Computed values

compound, system, theory, remark, energy to replace one titanium atom with copper using the elemental solids as reservoirs [eV], segregation energy relative to the equivalent site 5.1 Å below the surface (negative if this site is favored) [eV]
substitutional Cu at the Ti site 3.1 Å below the Si/Ti-terminated TiSi(210) surface, lattice constants b < c < a, rev-vdW-DF2, this method missed its lab check on pure metals, 2.69, -0.17